Computed values

When Mn2Hf3S8 [C2/m, #12] is calculated with r2SCAN, the total magnetic moment per atom is 0.77 μ_B/atom. When ZrCoHg [P-62m, #189] is calculated with LDA (remark: doubtful), the total magnetic moment per atom is 0.00 μ_B/atom. When VNbO4 [Pmma, #51] is calculated with PBEsol, the total magnetic moment per atom is 0.33 μ_B/atom. We ran HLE17 on a (1 1 0) slab of Mn2As2O7 [C2/m, #12] (5.2 Å film) (remark: not the ground state) and found that its total magnetic moment per atom is 0.91 μ_B/atom. We ran r2SCAN on Mn2Ru5RhGa4 [Cm, #8] (remark: not the ground state) and found that its total magnetic moment per atom is 0.48 μ_B/atom. We ran PBEsol+SOC on a (1 0 0) slab of SmMnSi [P4/nmm, #129] (3.9 Å film) and found that its total magnetic moment per atom is 2.98 μ_B/atom. We ran HSE06 on EuIr2Si2 [I4/mmm, #139] and found that its total magnetic moment per atom is 1.40 μ_B/atom. We ran r2SCAN on Ru4Co5 [I4/mmm, #139] and found that its total magnetic moment per atom is 1.36 μ_B/atom. We ran PBEsol on EuCoGe3 [I4mm, #107] and found that its total magnetic moment per atom is 1.33 μ_B/atom. When PrCu2Sn2 [P4/nmm, #129] is calculated with PBEsol, the total magnetic moment per atom is 0.44 μ_B/atom. We ran r2SCAN on a (10-10)-oriented film of Ti6CuTe2 (about 12 Å thick (on the ordered crystal's own axes), with Hf for the outermost Ti) and found that its total magnetic moment per atom is 0.25 μ_B/atom. We ran MS1 on a (1 0 0) slab of BaMnP [P4/nmm, #129] (9.4 Å film) and found that its total magnetic moment per atom is 0.65 μ_B/atom. When V2MoWO10 [P-4] is calculated with WC, the total magnetic moment per atom is 0.10 μ_B/atom. We ran PBEsol+SOC on U2SbN2 [I4/mmm, #139] and found that its total magnetic moment per atom is 0.48 μ_B/atom. When a (1 0 0) slab of CrIr2Rh [Ama2, #40] (8.5 Å film) is calculated with MS-B86bl, the total magnetic moment per atom is 0.41 μ_B/atom. We ran r2SCAN on a (10-11) slab of YMn6Ge6 [P6/mmm, #191] (7.7 Å film) and found that its total magnetic moment per atom is 1.57 μ_B/atom.